First-principles data

| Formula | Symmetry | Theory | Result |
|---|---|---|---|
| trigonal Bi3SbTe4I4 | P3m1 | rVV10 | C33 32.05 GPa; C44 12.77 GPa; highest Γ-point phonon frequency of the simulation cell 151.3 cm⁻¹; mixing energy relative to BiTeI and SbTeI in the P3m1 structure -0.418 meV/atom; polycrystalline Poisson's ratio ν (Hill average) 0.278 |
| tetragonal intermetallic ZrAg2In4 | P4/mmm | HISS | volume per atom 22.0 Å³ per atom |